{"formula": "ErNiGa5", "sg": "P4/mmm", "xc": "PBEsol", "net spin moment [μ_B/atom]": 0.33}
{"formula": "tetragonal Cs2SnF4I2", "sg": "I4/mmm", "xc": "r²SCAN", "effective mass of electrons [m_e]": 0.50}
{"formula": "rhombohedral B5AlN4P2", "sg": "R3", "case": "biaxial ε∥ = +1%, (0001) plane", "xc": "GFN1-xTB (tight binding)", "hole effective mass (harmonic mean over directions) [m_e]": 0.626, "strain energy Es [meV per atom]": 2.703, "mean in-plane normal stress in the tension-positive convention [GPa]": 4.574}
{"formula": "tetragonal WTi5Al2", "sg": "P-4m2", "xc": "BEEF-vdW", "net spin moment [μ_B/atom]": 0.15}
{"formula": "tetragonal B7NP6", "sg": "I-4m2", "xc": "GFN1-xTB (tight binding)", "effective mass of electrons [m_e]": 0.45}
{"formula": "PdPtB", "sg": "Cm", "xc": "TM", "remark": "doubtful: it includes the strain energy of another functional's geometry", "energy difference ΔE with respect to the Pmn21 ordered configuration [meV per atom]": -0.716}
{"formula": "tetragonal V3Ag2", "sg": "I4/mmm", "case": "at the lattice parameters of Ti3Ag2", "xc": "HSE06", "bulk modulus B0 [GPa]": 50}
{"formula": "triclinic C18H10Te4", "sg": "P-1", "case": "at p = 4.5 GPa", "xc": "r2SCAN+D4", "average volume per atom [Å^3/atom]": 10.7}
{"formula": "cubic Ni8N", "sg": "Fm-3m", "xc": "HSE06", "largest on-site spin moment [μB]": 0.731}
{"formula": "orthorhombic CoNi3", "sg": "Pmmn", "xc": "PBEsol", "ΔHf [eV per atom]": 0.01}
{"formula": "orthorhombic RbScGaF7", "sg": "Amm2", "xc": "r²SCAN", "theoretical band-gap energy [eV]": 5.79}
{"formula": "cubic barium hexafluorostannate", "sg": "Fm-3m", "case": "biaxial ε∥ = -0.8%, (111) plane", "xc": "PBEsol", "effective mass of electrons [m_e]": 0.73}
{"formula": "tetragonal MgLa3Ce3Sn", "sg": "P-4m2", "case": "biaxial ε∥ = +3%, (110) plane", "xc": "SevenNet-l3i5 (machine-learned potential)", "strain energy Es [meV per atom]": 8.524, "mean in-plane normal stress in the tension-positive convention [GPa]": 1.470}
{"formula": "rhombohedral indium(III) fluoride", "sg": "R-3c", "case": "biaxial ε∥ = -1.5%, (0001) plane", "xc": "PBE0@PBE", "theoretical band-gap energy [eV]": 7.13, "lab value": "unstrained InF3 (R-3c): band gap 8.2 eV"}
{"formula": "rhombohedral ScInGaNiO6", "sg": "R3", "xc": "r²SCAN", "net spin moment [μ_B/atom]": 0.10}
{"formula": "GaAlAsSb", "sg": "Pmc21", "xc": "HSE06", "theoretical min. direct gap [eV]": 0.858}
{"formula": "cubic Cs2KSbF6", "sg": "Fm-3m", "xc": "TASK", "median optical transition energy E_med [eV]": 14.51}
{"formula": "trigonal Cs3H2F", "sg": "P-3m1", "xc": "PBE0", "E_onset (α = 10 μm⁻¹) [eV]": 4.784, "reflectance R at λ = 589 nm [%]": 5.603, "index of refraction at 589 nm": 1.620, "k at 589 nm": 0.000, "index of refraction at 193 nm": 1.850, "k at 193 nm": 0.317}
{"formula": "cubic WCu3", "sg": "Fm-3m", "case": "biaxial ε∥ = -2.4%, (001) plane", "xc": "EAM (force field)", "strain energy Es [meV per atom]": 2.045, "mean in-plane normal stress in the tension-positive convention [GPa]": -1.002}
{"formula": "hexagonal SrMgGe4", "sg": "P6/mmm", "xc": "PBEsol", "ΔHf [eV per atom]": -0.25}
{"formula": "rhombohedral HfSi6C3Ge4", "sg": "R3m", "xc": "r²SCAN", "ΔHf [eV per atom]": 0.20}
{"formula": "Mg2SnGeO6", "sg": "C2/m", "xc": "LDA", "theoretical band-gap energy [eV]": 2.44}
{"formula": "CdHg2Zn2Se5", "sg": "R3m", "case": "R3m order with 25% unlike pairs", "xc": "PET-MAD-S 1.6+D3(BJ) (machine-learned potential)", "average volume per atom [Å^3/atom]": 26.2}
{"formula": "trigonal Ta2WS4Se2", "sg": "P3m1", "xc": "vdW-DF3-opt2", "theoretical band-gap energy [eV]": 0.00}